First-principles data

compound	symmetry	case	functional	remark	result
hydroxylated m-HfO2(001) with 7.6 bridging OH/nm²	-	band of the skeletal bend at Hf bonded to six O (mixed with the skeletal bend at Mo bonded to Cl and five O; Mo-O stretch of O bonded to two Hf and Mo; one mode per cell) at the reacting site after the step O-H* + MoO2Cl2 → O-MoO2Cl* + HCl, 1.1 nm² supercell	DFT-PBEsol	such values missed their lab check in r2SCAN+rVV10; the product may have lower forms; less sure, as it couples to atoms that were held	harmonic vibrational frequency 616 cm⁻¹
GaN	-	substitutional Ir impurity at the Ga site (IrGa), defect charge of +2	PBEsol (partly with r2SCAN force constants) + T-matrix	not checked against measurements; the defect's scattering is probably a little low; a charged defect's resonance can depend on the cell's size; from a small supercell, whose images affect the defect strongly	lowest frequency of resonant phonon scattering, identified from phase shifts, sharp or broad 2.4 THz
C	Fd-3m	Be on C's site next to a vacancy of C, charge -2, spin 1, about C3v symmetry	hybrid DFT (HSE06)	-	total spin population on the Be atoms -0.02 electrons; total spin population on the C atoms 2.02 electrons
orthorhombic PdSi	Pnma	freestanding 0.61-nm-thick (001)-oriented thin film, slab of 8 atomic planes cleaved to leave Si 0.73 Å above the underlying Pd plane on each face, conduction along [100] at 300 K	DFT (r2SCAN)	not checked against measurements	width-normalized ballistic conductance 2.76 G₀/nm; ballistic conductance per unit area 0.349 ×10¹⁵ S/m²; (G_bal/A)/(G_bal/A)_bulk 0.577; conductivity ratio σ/σ_bulk assuming equal, constant relaxation times 0.227
the reaction CH3CH2OH* → CH3CH2O* + H* on Ru(0001) precovered with 1.9 (MeCp) per nm²	-	1.59 nm² cell	harmonic transition-state theory on RPBE//rev-vdW-DF2	-	log10 of the site-normalized backward rate constant in s⁻¹ at unit coverages, 300 °C 3.7
baddeleyite (ZrO2)	-	H interstitial defect neighboring a substitutional Cl impurity at the O site (H_i–Cl_O), charge -1, spin 1/2, on the O site with 3 Zr at a mean 2.09 Å, about C1 symmetry, nucleus: Zr with 6 O at 2.12 to 2.30 Å and 1 Cl at 2.47 Å, with the most spin	hybrid DFT (HSE06)	not checked against measurements	⁹¹Zr quadrupole coupling constant CQ -27.5 MHz; asymmetry parameter of the electric-field-gradient (EFG) tensor 0.70
AlP	F-43m	in tension along [111], other stresses relaxed	DFT (r2SCAN)	-	ΔV/V0 at 1% tensile strain 0.6 %; ΔV/V0 at 2.5% tensile strain 1.5 %; ΔV/V0 at 5% tensile strain 3.1 %; ΔV/V0 at 7.5% tensile strain 4.8 %; ΔV/V0 at 10% tensile strain 6.7 %; ΔV/V0 at 12.5% tensile strain 8.6 %
dissociation of [Cd(C4H5O6)(H2O)6]⁺ into [Cd(C4H4O6)(H2O)5], H2O and H⁺ in water	-	ligand, in any protonation state: L-tartrate	PBE0-D3(BJ)/SMD//B3LYP-D4 with no outer waters and a literature proton hydration energy	the same calculation in ωB97M-V/SMD missed its lab check; the method's mean absolute error on like measurements is 4.1 log units	negative base-10 logarithm of the acid dissociation constant at 25 °C 1.5
aqueous-phase Ge–Cl scission of Ge(OH)3-Cl by HCl	-	reactants plus 3 explicit H2O, preformed etchant complex conc. 1 M, associative mechanism	PBE0-D3(BJ)/SMD//B3LYP-D4	this method missed its lab check	free energy of the pre-reaction complex with respect to the isolated reactants at 25 °C 10.4 kJ/mol; ΔG of the adduct intermediate with respect to the separate reactants at 25 °C 23.7 kJ/mol; Gibbs free energy of the product complex relative to the separated reactants at 25 °C 10.0 kJ/mol
monoclinic Ga2O3	-	substitutional Sr impurity at the Ga site (SrGa), charge +2, spin 3/2, on the Ga site with 6 O at a mean 2.00 Å, about Cs symmetry, nucleus: O with 3 Ga at 1.92 to 2.07 Å, 5.18 Å from the atom with the most spin	r2SCAN on HSE06 geometries	a lower, rearranged state exists; a state with opposed spins is lower; the ground state is unsure	¹⁷O NQCC -2.70 MHz; spin density integrated over the atom's Voronoi cell 0.415 electrons
amorphous ternary oxide containing indium and gallium in a mole ratio of 3 to 1	-	O atom (bonded to 2 In and 1 Ga; 3.54 Å from the defect) at interstitial H (charge -1; as a hydroxyl; nearest metals Ga at 2.7 Å, Ga at 2.7 Å, In at 2.8 Å, In at 2.8 Å and Ga at 3.2 Å)	LAK on r2SCAN geometries	such values missed their lab check; a learned potential made the glass; metals trap two of the electrons, and in HSE06 such forms are almost never as stable as charge +1; includes a lasting rearrangement of the glass	C_Q(¹⁷O) 4.33 MHz
non-crystalline In–Ga–Zn oxide with [In]:[Ga]:[Zn] = 2:3:1	-	O atom (neighbours Ga at 1.84 Å (which has 5 O), Ga at 1.85 Å (4 O), In at 2.07 Å (6 O)), defect-free, melt-quenched sample 6, broadened by 1 eV, energy scale aligned to the experimental peak of ZnO	r2SCAN with half a core hole	not checked against measurements; a learned potential made the glass	maximum cross-section σ_max of the 1st of 2 O K-edge absorption peaks 1.18 Mb; σ_peak (O K-edge, 2nd of 2 peaks) 0.85 Mb
isolated Ir adatom on a 1T-HfS2 monolayer	-	-	r2SCAN+rVV10	-	d_min(adatom–S) at the saddle point of the lowest-energy hopping path 2.25 Å; zTS − z_top(clean) for the lowest-barrier hop 0.04 Å; QTAIM (Bader) charge at the saddle point of the lowest-barrier hop -0.20 e; adatom spin moment magnitude (Hirshfeld) at the lowest-barrier hopping saddle point 0.50 Bohr magnetons
reaction Rh(Me-amd)(CO)2* → Rh(CH3NC(CH3)NCH2)(CO)2* + H* on Rh(111)	-	Me-amd: N,N'-dimethylacetamidinate	harmonic transition-state theory on r2SCAN+rVV10//rev-vdW-DF2	the same calculation in rev-vdW-DF2 missed its lab check on barriers; a ligand is bound by another atom than usual; the slab's lower magnetic state isn't used	log10 of the rate constant of the forward reaction in s⁻¹ at 200 °C 6.7; log10 of the rate constant of the forward reaction in s⁻¹ at 300 °C 8.0; log10 of the rate constant of the forward reaction in s⁻¹ at 400 °C 8.9
CoSi	P213	free-standing 0.76 nm thick (111) film, 12 atomic layers, unlike faces with the top one Co-terminated and cut 0.71 Å above the next Si layer, with 3 H atoms/nm² adsorbed in an ordered layer on the top face, 300 K, current along [10-1], by projection on atomic spheres	DFT (r2SCAN)	magnetic here, unlike the bulk, perhaps spuriously; functionals differ widely on its moments; very sensitive to the Fermi level	ballistic conductance fraction on the H adatoms 0.1 %; fraction of the ballistic conductance carried by layer 1 from the top (Co) 5.8 %; fraction of the ballistic conductance carried by layer 2 from the top (Si) 2.1 %; fraction of the ballistic conductance carried by layer 3 from the top (Co) 28.4 %; fraction of the ballistic conductance carried by layer 4 from the top (Si) 0.6 %; fraction of the ballistic conductance carried by layer 5 from the top (Co) 7.0 %
organosilicate glass (SiCOH) with CH3/Si = 1 (Si22C22O33H66 model)	-	reaction Si-CH3 + CH3OH → Si-OCH3 + CH4 of one molecule with one Si-CH3 bond, avg. over 3 typical bond sites	r2SCAN+rVV10	this method missed its lab check on reaction energies; the glass is a bond-switching model	ΔE_rxn (vs. free molecule + empty glass, by-product removed to the gas phase, negative = favourable) -1.26 eV